TiZrCN (R3m, no. 160), point defect V_Ti⁰, vs. pure elements, 28 atoms/cell by LDA (remark: doubtful: it includes the strain energy of another functional's geometry) => formation energy E_f 6.55 eV
InGa2N3 (P63mc, no. 186), point defect V_In⁰, vs. pure elements, 36 atoms/cell by PBEsol (remark: doubtful: it includes the strain energy of another functional's geometry) => formation energy E_f 5.89 eV